First-principles data

Task: estimate the HSE06 result for S-site Al in free-standing 2H-WS2 single layer (remark: such sites, shapes and spins missed their lab check).
Answer: shortest Al–W interatomic distance at charge -1 2.64 Å, Bader charge of the Al atom in charge state -1 1.09 e, net spin magnetic moment (q = -2) 1 μB, shortest Al–W interatomic distance at charge -2 2.62 Å and Bader charge of the Al atom in charge state -2 1.18 e